Simulation summary

Within r²SCAN, Ni4Zn3Ge (Im-3m) is found to have a volume of 11.7 Å³ per atom. Li4Be3ZnSb4 (I-42m) was studied in r²SCAN, where its volume equals 17.8 Å³ per atom. Ni3Al2Si (P-3m1) was studied in r²SCAN, where its volume equals 11.3 Å³ per atom. Cs2NiO2 (I4/mmm) was studied in r2SCAN+rVV10, where its volume equals 25.4 Å³ per atom.